{"formula": "(100)-oriented orthorhombic PdCrO4 surface", "sg": "Cmmm", "case": "9.4 Å film", "xc": "AM05", "density of states within about 0.2 eV of the Fermi energy [states/eV per atom]": 0.498, "spin polarization near E_F [%]": 49.80, "largest on-site spin moment [Bohr magnetons]": 1.548}
{"formula": "(001)-oriented triclinic Ta3W2Mo2 surface", "sg": "P-1", "case": "11.9 Å film", "xc": "r²SCAN+rVV10", "density of states within about 0.2 eV of the Fermi energy [states/eV per atom]": 0.698}
{"formula": "(100)-oriented tetragonal Nb6NiCu surface", "sg": "I4/mmm", "case": "9.3 Å film", "xc": "HISS", "density of states within about 0.2 eV of the Fermi energy [states/eV per atom]": 0.724}
{"formula": "(010)-oriented monoclinic Ge3Se4 surface", "sg": "C2/m", "case": "3.7 Å film", "xc": "r²SCAN+SOC", "remark": "doubtful", "density of states within about 0.2 eV of the Fermi energy [states/eV per atom]": 0.269}
{"formula": "BaPdGa", "case": "(110) thin film, about 10 Å thick (on the ordered crystal's own axes)", "xc": "HISS", "density of states within about 0.2 eV of the Fermi energy [states/eV per atom]": 0.524}
{"formula": "YScGe2", "sg": "Pmc21", "case": "(010) surface, 11.1 Å film", "xc": "r²SCAN+D3(BJ)-ATM", "density of states within about 0.2 eV of the Fermi energy [states/eV per atom]": 0.645}
{"formula": "tetragonal LaRuFeSi2", "sg": "I-4m2", "xc": "vdW-DF-cx", "density of states within about 0.2 eV of the Fermi energy [states/eV per atom]": 0.587}
{"formula": "BaRhTeO6", "case": "(11-20) thin film, about 8 Å thick (on the ordered crystal's own axes), with Se for the outermost O", "xc": "hybrid DFT (HSE06)", "density of states within about 0.2 eV of the Fermi energy [states/eV per atom]": 0.211, "spin polarization near E_F [%]": 98.15, "largest on-site spin moment [Bohr magnetons]": 0.384}
{"formula": "ZrTi2Mn", "sg": "P4/mmm", "case": "(110) surface, 8.5 Å film", "xc": "hybrid DFT (HSE06)", "density of states within about 0.2 eV of the Fermi energy [states/eV per atom]": 0.729}
{"formula": "(100)-oriented tetragonal TiRuAgAl surface", "sg": "I-4m2", "case": "5.6 Å film", "xc": "HSEsol", "density of states within about 0.2 eV of the Fermi energy [states/eV per atom]": 0.424}
{"formula": "(110)-oriented tetragonal HfNb2Mo surface", "sg": "P4/mmm", "case": "9.1 Å film", "xc": "DFT (LDA)", "density of states within about 0.2 eV of the Fermi energy [states/eV per atom]": 1.010}
{"formula": "tetragonal MgZr3N4", "sg": "I4/mmm", "xc": "DFT (PBEsol)", "density of states within about 0.2 eV of the Fermi energy [states/eV per atom]": 0.219, "Voigt–Reuss–Hill shear modulus [GPa]": 173.2, "modulus of elasticity (Hill average) [GPa]": 419.8, "elastic stiffness c11 [GPa]": 526.2, "elastic stiffness c12 [GPa]": 113.2, "elastic stiffness c13 [GPa]": 106.2}
{"formula": "(001)-oriented orthorhombic Zr2TiRh3 surface", "sg": "Immm", "case": "21.9 Å film", "xc": "hybrid DFT (HSE06)", "density of states within about 0.2 eV of the Fermi energy [states/eV per atom]": 0.357}
{"formula": "monoclinic VPdTe4", "sg": "Cm", "case": "atomically thin sheet, 1 layer", "xc": "optB86b-vdW", "density of states within about 0.2 eV of the Fermi energy [states/eV per atom]": 0.693, "spin polarization near E_F [%]": 39.98, "largest on-site spin moment [Bohr magnetons]": 0.966}
{"formula": "(101)-oriented tetragonal Mn2NiAl3 surface", "sg": "P4/mmm", "case": "8.0 Å film", "xc": "DFT (r2SCAN)", "density of states within about 0.2 eV of the Fermi energy [states/eV per atom]": 0.558, "spin polarization near E_F [%]": -10.12, "largest on-site spin moment [Bohr magnetons]": 3.959}
{"formula": "monoclinic Hf2TiN2", "sg": "C2/m", "xc": "MS1", "density of states within about 0.2 eV of the Fermi energy [states/eV per atom]": 0.383}
{"formula": "monoclinic La3Rh4Ga2", "sg": "C2/m", "xc": "hybrid DFT (HSE06)", "density of states within about 0.2 eV of the Fermi energy [states/eV per atom]": 0.481}
{"formula": "Y2Pd2In", "case": "(100) thin film, about 8 Å thick, with Pt for the outermost Pd", "xc": "hybrid DFT (HSE06)", "density of states within about 0.2 eV of the Fermi energy [states/eV per atom]": 0.551}
{"formula": "(100)-oriented orthorhombic Y2Ge5 surface", "sg": "Pmmn", "case": "9.7 Å film", "xc": "hybrid DFT (HSE06)", "density of states within about 0.2 eV of the Fermi energy [states/eV per atom]": 0.354}
{"formula": "CrRh2", "sg": "P63/mmc", "xc": "DFT (PBEsol)", "density of states within about 0.2 eV of the Fermi energy [states/eV per atom]": 0.791, "Voigt–Reuss–Hill shear modulus [GPa]": 157.1, "modulus of elasticity (Hill average) [GPa]": 397.2, "elastic stiffness c11 [GPa]": 546.6, "elastic stiffness c12 [GPa]": 171.2, "elastic stiffness c13 [GPa]": 137.4}
{"formula": "(010)-oriented monoclinic Y6Bi5Te surface", "sg": "C2/m", "case": "13.2 Å film", "xc": "DFT (LDA)", "density of states within about 0.2 eV of the Fermi energy [states/eV per atom]": 0.396}
{"formula": "(010)-oriented orthorhombic TiAl5 surface", "sg": "Cmmm", "case": "12.5 Å film", "xc": "DFT (PBEsol)", "density of states within about 0.2 eV of the Fermi energy [states/eV per atom]": 0.477}
{"formula": "(100)-oriented tetragonal Nb6VPt surface", "sg": "I4/mmm", "case": "9.1 Å film", "xc": "r²SCAN+SOC", "density of states within about 0.2 eV of the Fermi energy [states/eV per atom]": 0.962}
{"formula": "(010)-oriented monoclinic Ag3Zn3Ga2 surface", "sg": "C2/m", "case": "6.8 Å film", "xc": "hybrid DFT (HSE06)", "density of states within about 0.2 eV of the Fermi energy [states/eV per atom]": 0.223}
{"formula": "(110)-oriented tetragonal NbRh2Al3 surface", "sg": "P4/mmm", "case": "6.2 Å film", "xc": "r²SCAN+SOC", "density of states within about 0.2 eV of the Fermi energy [states/eV per atom]": 0.668}
{"formula": "(11-20)-oriented hexagonal SrPtSb surface", "sg": "P-6m2", "case": "4.5 Å film", "xc": "DFT (PBEsol)", "remark": "doubtful", "density of states within about 0.2 eV of the Fermi energy [states/eV per atom]": 0.765}
{"formula": "Pt4NiGa", "sg": "Cmmm", "xc": "v2-sregTM", "density of states within about 0.2 eV of the Fermi energy [states/eV per atom]": 0.677, "spin polarization near E_F [%]": -26.62, "largest on-site spin moment [Bohr magnetons]": 0.789}
{"formula": "VMo3", "sg": "Immm", "case": "(010) surface, 4.4 Å film", "xc": "DFT (PBEsol)", "density of states within about 0.2 eV of the Fermi energy [states/eV per atom]": 1.325}
{"formula": "IrO2", "case": "(100) thin film, about 9 Å thick, with Se for the outermost O", "xc": "DFT (r2SCAN)", "density of states within about 0.2 eV of the Fermi energy [states/eV per atom]": 0.594}
{"formula": "Co2PtSi2", "sg": "P4/mbm", "case": "(100) surface, 13.2 Å film", "xc": "DFT (PBEsol)", "remark": "doubtful: a missing or small moment may come from starting with too little spin, or none", "density of states within about 0.2 eV of the Fermi energy [states/eV per atom]": 0.745}
{"formula": "(100)-oriented orthorhombic La3Pt3Ni surface", "sg": "Imm2", "case": "8.1 Å film", "xc": "DFT (r2SCAN)", "density of states within about 0.2 eV of the Fermi energy [states/eV per atom]": 0.620}
{"formula": "(10-10)-oriented hexagonal Nb2Cu3Al surface", "sg": "P63/mmc", "case": "4.3 Å film", "xc": "r²SCAN+D3(BJ)", "remark": "doubtful", "density of states within about 0.2 eV of the Fermi energy [states/eV per atom]": 0.644}